r²SCAN run on single F-for-O substitution in an amorphous oxide with cation composition In:Ga:Zn = 5:1:6, replacing O that had bonds to Zn (2.02 and 2.24 Å) and In (2.14 and 2.36 Å), n-type limit (E_F at CBM), ½F₂ and ½O₂ reservoirs (remark: a learned potential made the glass; not checked against measurements; one site in one model) finished: defect formation energy, q = +1 = -1.77 eV